## Fe2Ba3O5Br2 (I2_13, cubic), F substituting for O (4-fold site), on 1 of 10 sublattice sites
LDA+U results
remark: not the ground state
net spin moment of the cell: 19 μB
largest spin moment on one atom: 4.177 μB

## Sn2NaKCl6 (R3, rhombohedral), neutral Na antisite on the Sn site (3-fold site), cell size N_atoms = 30
HSE06 results
remark: doubtful
net spin moment of the cell: 0.500 μB
largest spin moment on one atom: 0.169 μB

## MnAl5 (P-62m), neutral O interstitial, 36-atom cell
LDA results
remark: doubtful: the moment doesn't fit the electron count, so bands are partly filled on this k-mesh
net spin moment of the cell: 0.741 μB
largest spin moment on one atom: 1.392 μB

## iron thioindate (I-42m, tetragonal), neutral Fe vacancy defect, cell size N_atoms = 35
PBE0-1/3 results
net spin moment of the cell: 18 μB
largest spin moment on one atom: 3.763 μB

## NpLi4O5 (I4/m, tetragonal), neutral Li interstitial, cell size N_atoms = 30
PBEsol+U results
net spin moment of the cell: 4 μB
largest spin moment on one atom: 1.712 μB

## trirutile Bi2MgO6, P substituting for O (site 2 of 2), on 1 of 24 sublattice sites
r2SCAN+rVV10 results
remark: doubtful
net spin moment of the cell: 1 μB
largest spin moment on one atom: 0.112 μB

## Nb2SrBa3O9 (P-3m1, trigonal), H substituting for O (6-fold site), on 1 of 18 sublattice sites
PBEsol results
remark: doubtful
net spin moment of the cell: 0.496 μB
largest spin moment on one atom: 0.098 μB

## Ga8P5As3 (P3m1, trigonal), Ge substituting for Ga (site 2 of 8), on 1 of 24 sublattice sites
r2SCAN+D3(BJ) results
remark: doubtful
net spin moment of the cell: 0.250 μB
largest spin moment on one atom: 0.039 μB